Calculated properties

Br2 Se1 Sr2, two-dimensional (2D) nanosheet; TASK; electron affinity χ: 1.96 eV
Co1 Fe5 Mn2 (P3m1); MACE-MPA-0 (machine-learned potential); lowest zone-center optical phonon frequency (negative if imaginary): 48.28 cm-1
In3 Mg1 Sc4 (Pmma); HSE12s; electronic DOS in a window of about ±0.4 eV centered on the Fermi energy: 0.562 states/eV per atom
Mo1 S2 Te2 Zr1 (Cm), two-dimensional (2D) nanosheet, 1-layer; HISS (remark: doubtful); electron affinity χ: 6.10 eV
Bi1 Sb5 Se3 Te6 (P3m1), neutral antisite bismuth on the selenium sublattice (next to 6 Sb), cell size N<sub>atoms</sub> = 45; rev-vdW-DF2 (remark: doubtful); total magnetization of the cell: 0.424 μB; highest spin moment of any atom: 0.049 μB
B2 Ba1 Ir2 (I4/mmm); SCAN; electronic DOS in a window of about ±0.4 eV centered on the Fermi energy: 0.250 states/eV per atom
ReSeTe, S substituting for Se (site 1 of 2) in a sheet, 1 in 12; HSE06; substitutional energy: -0.29 eV
Au2 S1 Se3 Sn1 Sr1 (P1); HSE06; theoretical VBM–CBM gap: 1.33 eV
Al8 Y1 Zr3 (R3m), neutral zirconium monovacancy (next to 12 Al, 3 Y and 1 Zr), cell size N<sub>atoms</sub> = 36; GGA-PBEsol; electronic DOS in a window of about ±0.4 eV centered on the Fermi energy: 0.356 states/eV per atom
La2 N3 Ru1 (Immm), oxygen on the nitrogen site (next to 2 Ru), 1 out of 15; HISS (remark: doubtful: the run may have ended in a false, metastable or unconverged electronic or spin state); electronic DOS in a window of about ±0.4 eV centered on the Fermi energy: 0.261 states/eV per atom
As3 In8 P1 Sb4 (Pmm2); HSE06; theoretical HOMO-LUMO gap: 0.146 eV
ZrMoO4 (Cmmm), (100) surface, 13.4 Å film; GGA-PBEsol; work function Φ: 4.81 eV